DFT results

Calculations on perovskite SrTiO3 with 3 Ba for Sr in 4 formula units (lowest arrangement found, (110) film at +2% biaxial strain, space group Pm, pseudocubic axes a ≤ b, single domain at 0 K and fixed strain) with r2SCAN+rVV10 with PBEsol's Born charges and ε∞ (remark: this method missed its lab check; for one orientation of the dopants; the cell is polar, so this may be a frozen ferroelectric's response; omits the quantum motion that keeps real SrTiO3 non-polar) yield a lowest principal value of the static dielectric constant κ of 25.2, a principal static dielectric constant ε2 (ε1 ≤ ε2 ≤ ε3) of 53.3 and a static relative permittivity εr (maximum principal value) of 54.6.
Calculations on a rutile TiO2 supercell (8 formula units) with 2 In and 1 W substituting for Ti atoms (lowest-energy config. found, zero-stress cell, s.g. Imm2, ideal-rutile axes a ≤ b, monodomain, const. strain, 0 K) with LDA (remark: the same calculation in r2SCAN+rVV10 missed its lab check; the cell is polar, so this may be a frozen ferroelectric's response; undoped rutile TiO2 comes out much too soft) yield a lowest principal value of the static dielectric constant κ of 25.3, a principal static dielectric constant ε2 (ε1 ≤ ε2 ≤ ε3) of 66.9 and a static relative permittivity εr (maximum principal value) of 176.
Calculations on perovskite CaTiO3 with 1 Ga for Ti and 1 F for O in 8 formula units (lowest arrangement found, stress-free, space group P1, pseudocubic axes a ≤ b ≤ c, single domain at 0 K and fixed strain) with PBEsol (remark: the same calculation in r2SCAN+rVV10 missed its lab check; functionals disagree on how polar it is; the cell is polar, so this may be a frozen ferroelectric's response; r2SCAN+rVV10 overestimates undoped CaTiO3's permittivity) yield a lowest principal value of the static dielectric constant κ of 119, a principal static dielectric constant ε2 (ε1 ≤ ε2 ≤ ε3) of 141 and a static relative permittivity εr (maximum principal value) of 166.
Calculations on rock-salt MgO with 4 Be for Mg in 16 formula units (one quasi-random cell, (001) film at 0% biaxial strain, space group P1, pseudocubic axes a ≤ b, single domain at 0 K and fixed strain) with LDA (remark: the same calculation in r2SCAN+rVV10 missed its lab check; r2SCAN+rVV10 misses the rise in permittivity seen in real (Be,Mg)O films) yield a lowest principal value of the static dielectric constant κ of 8.74, a principal static dielectric constant ε2 (ε1 ≤ ε2 ≤ ε3) of 9.04 and a static relative permittivity εr (maximum principal value) of 11.6.
Calculations on TiO2 in the rutile structure with Zr occupying 4 of the Ti sites in 8 formula units (fixed-strain, single-domain calculation at 0 K on one stress-free quasirandom Cm structure, a ≤ b in the ideal rutile basis) with LDA (remark: the same calculation in r2SCAN+rVV10 missed its lab check; the cell is polar, so this may be a frozen ferroelectric's response; undoped rutile TiO2 comes out much too soft) yield a lowest principal value of the static dielectric constant κ of 49.5, a principal static dielectric constant ε2 (ε1 ≤ ε2 ≤ ε3) of 115 and a static relative permittivity εr (maximum principal value) of 252.
With LDA, we obtain for the perovskite polymorph of NaTaO3 (Pnma, relaxed to zero stress, pseudocubic a ≤ b ≤ c, monodomain, T = 0 K, strain held fixed) (remark: the same calculation in r2SCAN+rVV10 missed its lab check; the soft mode is very sensitive to the pseudopotentials) a lowest principal value of the static dielectric constant κ of 97.6, a principal static dielectric constant ε2 (ε1 ≤ ε2 ≤ ε3) of 116 and a static relative permittivity εr (maximum principal value) of 122.
With r2SCAN+rVV10 with PBEsol's Born charges and ε∞, we obtain for rs-MgO (16-f.u. supercell, 1 Mg replaced with Be) ((111) film clamped to the lattice of TiN, space group Cm, pseudocubic axes a ≤ b ≤ c, single domain at 0 K and fixed strain) (remark: this method missed its lab check; r2SCAN+rVV10 misses the rise in permittivity seen in real (Be,Mg)O films) a lowest principal value of the static dielectric constant κ of 9.94, a principal static dielectric constant ε2 (ε1 ≤ ε2 ≤ ε3) of 10.1 and a static relative permittivity εr (maximum principal value) of 10.4.
With r2SCAN+rVV10 with PBEsol's Born charges and ε∞, we obtain for an anatase TiO2 supercell of 8 formula units with 1 Ti replaced by Sr and 2 H added interstitially (lowest-energy configuration found, relaxed to zero stress, space group P2, parent anatase axes with a ≤ b, single domain at 0 K and constant strain) (remark: this method missed its lab check) a lowest principal value of the static dielectric constant κ of 23.7, a principal static dielectric constant ε2 (ε1 ≤ ε2 ≤ ε3) of 33.0 and a static relative permittivity εr (maximum principal value) of 37.3.
With PBEsol, we obtain for a perovskite SrHfO3 supercell of 8 formula units with 1 Hf replaced by Al and another 1 by Ta (lowest arrangement found, stress-free, space group P-1, pseudocubic axes a ≤ b ≤ c, single domain at 0 K and fixed strain) (remark: the same calculation in r2SCAN+rVV10 missed its lab check) a lowest principal value of the static dielectric constant κ of 28.6, a principal static dielectric constant ε2 (ε1 ≤ ε2 ≤ ε3) of 30.4 and a static relative permittivity εr (maximum principal value) of 56.9.
Calculations on the perovskite polymorph of CaTiO3 ((111) film at +2% biaxial strain, space group Pc, pseudocubic axes a ≤ b ≤ c, single domain at 0 K and fixed strain) with LDA (remark: the same calculation in r2SCAN+rVV10 missed its lab check; the cell is polar, so this may be a frozen ferroelectric's response; r2SCAN+rVV10 overestimates undoped CaTiO3's permittivity) yield a lowest principal value of the static dielectric constant κ of 207, a principal static dielectric constant ε2 (ε1 ≤ ε2 ≤ ε3) of 233 and a static relative permittivity εr (maximum principal value) of 289.
With PBEsol, we obtain for Hf-substituted perovskite BaTiO3 (4 Hf on Ti sites per 8 formula units) (one quasi-random cell, stress-free, space group Cc, pseudocubic axes a ≤ b ≤ c, single domain at 0 K and fixed strain) (remark: the same calculation in r2SCAN+rVV10 missed its lab check; the cell is polar, so this may be a frozen ferroelectric's response) a lowest principal value of the static dielectric constant κ of 56.4, a principal static dielectric constant ε2 (ε1 ≤ ε2 ≤ ε3) of 63.0 and a static relative permittivity εr (maximum principal value) of 65.3.
With r2SCAN+rVV10 with PBEsol's Born charges and ε∞, we obtain for perovskite SrTiO3 ((111) film at 0% biaxial strain, space group R3c, pseudocubic axes a ≤ b ≤ c, single domain at 0 K and fixed strain) (remark: this method missed its lab check; functionals disagree over twofold along one direction; functionals disagree on whether it's polar; the cell is polar, so this may be a frozen ferroelectric's response; its symmetry isn't settled; omits the quantum motion that keeps real SrTiO3 non-polar) a lowest principal value of the static dielectric constant κ of 339, a lower bound on the middle principal static permittivity of 420 and a lower bound on the highest principal static permittivity of 520.
With PBEsol, we obtain for the perovskite polymorph of KTaO3 ((001) film at +3% biaxial strain, space group Amm2, pseudocubic axes a ≤ b, single domain at 0 K and fixed strain) (remark: the same calculation in r2SCAN+rVV10 missed its lab check; the soft mode is very sensitive to the pseudopotentials) a lowest principal value of the static dielectric constant κ of 20.4, a principal static dielectric constant ε2 (ε1 ≤ ε2 ≤ ε3) of 28.7 and a static relative permittivity εr (maximum principal value) of 36.7.
With r2SCAN+rVV10 with PBEsol's Born charges and ε∞, we obtain for TiO2:Sc (rutile, 2 Sc_Ti + 1 V_O in 8 f.u.) ((110)-oriented film constrained to the SnO2 lattice, most stable arrangement tested, Cm phase, ideal rutile frame with a ≤ b, single-domain state at fixed strain and 0 K) (remark: this method missed its lab check; for one orientation of the dopants; the cell is polar, so this may be a frozen ferroelectric's response; undoped rutile TiO2 comes out much too soft) a lowest principal value of the static dielectric constant κ of 28.7, a principal static dielectric constant ε2 (ε1 ≤ ε2 ≤ ε3) of 70.8 and a static relative permittivity εr (maximum principal value) of 79.6.
With PBEsol, we obtain for a (111) superlattice of rock-salt SrO and BaO (1 and 1 cation planes in turn, stress-free, space group R-3m, pseudocubic axes a ≤ b ≤ c, single domain at 0 K and fixed strain) (remark: not checked against measurements) a lowest principal value of the static dielectric constant κ of 34.7, a principal static dielectric constant ε2 (ε1 ≤ ε2 ≤ ε3) of 36.8 and a static relative permittivity εr (maximum principal value) of 36.8.
With r2SCAN+rVV10 with PBEsol's Born charges and ε∞, we obtain for perovskite SrTiO3 ((001) film clamped to the lattice of SrMoO3, space group Ima2, pseudocubic axes a ≤ b, single domain at 0 K and fixed strain) (remark: this method missed its lab check; the cell is polar, so this may be a frozen ferroelectric's response; omits the quantum motion that keeps real SrTiO3 non-polar) a lowest principal value of the static dielectric constant κ of 49.8, a principal static dielectric constant ε2 (ε1 ≤ ε2 ≤ ε3) of 112 and a static relative permittivity εr (maximum principal value) of 118.
Calculations on rutile TiO2 with 1 Be for Ti and 1 interstitial Be in 16 formula units (lowest arrangement found, stress-free, space group C2/m, the ideal rutile cell's axes a ≤ b, single domain at 0 K and fixed strain) with PBEsol (remark: the same calculation in r2SCAN+rVV10 missed its lab check; the rutile cell is partly reconstructed; the rutile cell can't hold a distortion that may lower it; undoped rutile TiO2 comes out much too soft) yield a lowest principal value of the static dielectric constant κ of 87.4, a principal static dielectric constant ε2 (ε1 ≤ ε2 ≤ ε3) of 182 and a static relative permittivity εr (maximum principal value) of 366.
With LDA, we obtain for TiO2 in the rutile structure with Hf occupying 1 of the Ti sites in 8 formula units ((001)-oriented single-domain C2/m film, biaxial misfit strain um = 0%, parent rutile axes ordered a ≤ b, 0 K, fixed-strain boundary conditions) (remark: the same calculation in r2SCAN+rVV10 missed its lab check; undoped rutile TiO2 comes out much too soft) a lowest principal value of the static dielectric constant κ of 139, a principal static dielectric constant ε2 (ε1 ≤ ε2 ≤ ε3) of 164 and a static relative permittivity εr (maximum principal value) of 250.
With r2SCAN+rVV10 with PBEsol's Born charges and ε∞, we obtain for TiO2:Al (rutile, 2 Al_Ti + 1 V_O in 16 f.u.) ((110) film commensurately strained to a SnO2 substrate, minimum-energy configuration among those examined, P1, ideal rutile axes ordered a ≤ b, single domain, 0 K, all strains held constant) (remark: this method missed its lab check; the rutile cell can't hold a distortion that may lower it; for one orientation of the dopants; the cell is polar, so this may be a frozen ferroelectric's response; undoped rutile TiO2 comes out much too soft) a lowest principal value of the static dielectric constant κ of 37.0, a principal static dielectric constant ε2 (ε1 ≤ ε2 ≤ ε3) of 70.0 and a static relative permittivity εr (maximum principal value) of 109.
Calculations on a perovskite SrHfO3 supercell of 8 formula units with 1 Hf replaced by Y and another 1 by Nb (lowest arrangement found, stress-free, space group P-1, pseudocubic axes a ≤ b ≤ c, single domain at 0 K and fixed strain) with LDA (remark: the same calculation in r2SCAN+rVV10 missed its lab check) yield a lowest principal value of the static dielectric constant κ of 29.0, a principal static dielectric constant ε2 (ε1 ≤ ε2 ≤ ε3) of 36.2 and a static relative permittivity εr (maximum principal value) of 44.3.
Calculations on perovskite-phase CaTiO3 with 2 tantalum substituted for titanium and 1 calcium vacancy for every 8 formula units (lowest-energy configuration found, zero stress, space group P1, pseudocubic axes a ≤ b ≤ c, single-domain response at 0 K and constant strain) with PBEsol (remark: the same calculation in r2SCAN+rVV10 missed its lab check; the cell is polar, so this may be a frozen ferroelectric's response; r2SCAN+rVV10 overestimates undoped CaTiO3's permittivity) yield a lowest principal value of the static dielectric constant κ of 54.0, a principal static dielectric constant ε2 (ε1 ≤ ε2 ≤ ε3) of 122 and a static relative permittivity εr (maximum principal value) of 134.
With r2SCAN+rVV10 with PBEsol's Born charges and ε∞, we obtain for perovskite SrHfO3 with 1 Sc for Hf and 1 Nb for Hf in 8 formula units (lowest arrangement found, stress-free, space group P-1, pseudocubic axes a ≤ b ≤ c, single domain at 0 K and fixed strain) (remark: this method missed its lab check) a lowest principal value of the static dielectric constant κ of 29.9, a principal static dielectric constant ε2 (ε1 ≤ ε2 ≤ ε3) of 31.4 and a static relative permittivity εr (maximum principal value) of 36.9.
With LDA, we obtain for the perovskite polymorph of PbZrO3 (monodomain R3c crystal, stress-free lattice, a ≤ b ≤ c in the pseudocubic frame, fixed-strain values at 0 K) (remark: not checked against measurements; the cell is polar, so this may be a frozen ferroelectric's response) a lowest principal value of the static dielectric constant κ of 45.5, a principal static dielectric constant ε2 (ε1 ≤ ε2 ≤ ε3) of 77.9 and a static relative permittivity εr (maximum principal value) of 78.6.
Calculations on TiO2 in the rutile structure with Ge occupying 1 of the Ti sites in 8 formula units ((001)-oriented single-domain C2/m film, biaxial misfit strain um = -2%, parent rutile axes ordered a ≤ b, 0 K, fixed-strain boundary conditions) with r2SCAN+rVV10 with PBEsol's Born charges and ε∞ (remark: this method missed its lab check; undoped rutile TiO2 comes out much too soft) yield a lowest principal value of the static dielectric constant κ of 100, a principal static dielectric constant ε2 (ε1 ≤ ε2 ≤ ε3) of 132 and a static relative permittivity εr (maximum principal value) of 178.
Calculations on perovskite-phase BaTiO3 with 2 lanthanum substituted for barium and 1 barium vacancy for every 8 formula units (lowest-energy configuration found, relaxed at zero stress, space group Cm, pseudocubic axes a ≤ b ≤ c, single domain, clamped, 0 K) with LDA (remark: the same calculation in r2SCAN+rVV10 missed its lab check; a very soft mode makes the permittivity uncertain along one axis; functionals disagree over twofold along one direction; functionals disagree on how polar it is; the cell is polar, so this may be a frozen ferroelectric's response) yield a lowest principal value of the static dielectric constant κ of 405, a principal static dielectric constant ε2 (ε1 ≤ ε2 ≤ ε3) of 1240 and a static relative permittivity εr (maximum principal value) of 1350.
With r2SCAN+rVV10 with PBEsol's Born charges and ε∞, we obtain for a coherent, periodic (110) multilayer of perovskite-phase SrTiO3 and BaZrO3 (3 and 1 cation planes in turn, stress-free, space group Pmc21, pseudocubic axes a ≤ b, single domain at 0 K and fixed strain) (remark: this method missed its lab check; the cell is polar, so this may be a frozen ferroelectric's response; omits the quantum motion that keeps real SrTiO3 non-polar) a lowest principal value of the static dielectric constant κ of 32.6, a principal static dielectric constant ε2 (ε1 ≤ ε2 ≤ ε3) of 94.1 and a static relative permittivity εr (maximum principal value) of 151.
Calculations on the perovskite polymorph of SrTiO3 ((001) film clamped to the lattice of SrNbO3, space group Ima2, pseudocubic axes a ≤ b, single domain at 0 K and fixed strain) with r2SCAN+rVV10 with PBEsol's Born charges and ε∞ (remark: this method missed its lab check; the cell is polar, so this may be a frozen ferroelectric's response; omits the quantum motion that keeps real SrTiO3 non-polar) yield a lowest principal value of the static dielectric constant κ of 29.1, a principal static dielectric constant ε2 (ε1 ≤ ε2 ≤ ε3) of 59.0 and a static relative permittivity εr (maximum principal value) of 61.4.
Calculations on r-TiO2 (rutile phase) ((101) film at +2% biaxial strain, space group P1, the ideal rutile cell's axes, single domain at 0 K and fixed strain) with LDA (remark: the same calculation in r2SCAN+rVV10 missed its lab check; its symmetry isn't settled; undoped rutile TiO2 comes out much too soft) yield a lowest principal value of the static dielectric constant κ of 176, a principal static dielectric constant ε2 (ε1 ≤ ε2 ≤ ε3) of 262 and a static relative permittivity εr (maximum principal value) of 900.
Calculations on r-TiO2 (rutile phase) ((111) film strained 50% of the way to the lattice of SnO2, space group Cc, the ideal rutile cell's axes a ≤ b, single domain at 0 K and fixed strain) with PBEsol (remark: the same calculation in r2SCAN+rVV10 missed its lab check; the cell is polar, so this may be a frozen ferroelectric's response; undoped rutile TiO2 comes out much too soft) yield a lowest principal value of the static dielectric constant κ of 81.9, a principal static dielectric constant ε2 (ε1 ≤ ε2 ≤ ε3) of 165 and a static relative permittivity εr (maximum principal value) of 510.
Calculations on an anatase TiO2 supercell of 8 formula units with 2 Ti replaced by Al and 1 O vacancy (lowest arrangement found, (101) film at +2% biaxial strain, space group P-1, the ideal anatase cell's axes, single domain at 0 K and fixed strain) with LDA (remark: the same calculation in r2SCAN+rVV10 missed its lab check; for one orientation of the dopants) yield a lowest principal value of the static dielectric constant κ of 14.7, a principal static dielectric constant ε2 (ε1 ≤ ε2 ≤ ε3) of 20.0 and a static relative permittivity εr (maximum principal value) of 24.5.
Calculations on rutile TiO2 with 1 N for O and 1 interstitial H in 8 formula units (lowest arrangement found, stress-free, space group Cm, the ideal rutile cell's axes a ≤ b, single domain at 0 K and fixed strain) with LDA (remark: the same calculation in r2SCAN+rVV10 missed its lab check; undoped rutile TiO2 comes out much too soft) yield a lowest principal value of the static dielectric constant κ of 143, a principal static dielectric constant ε2 (ε1 ≤ ε2 ≤ ε3) of 193 and a static relative permittivity εr (maximum principal value) of 246.
Calculations on an anatase TiO2 supercell of 12 formula units with 2 Ti replaced by Sc and 1 O vacancy (lowest-energy configuration found, relaxed to zero stress, space group P1, parent anatase axes with a ≤ b, single domain at 0 K and constant strain) with LDA (remark: the same calculation in r2SCAN+rVV10 missed its lab check; the cell is polar, so this may be a frozen ferroelectric's response) yield a lowest principal value of the static dielectric constant κ of 20.8, a principal static dielectric constant ε2 (ε1 ≤ ε2 ≤ ε3) of 35.4 and a static relative permittivity εr (maximum principal value) of 42.0.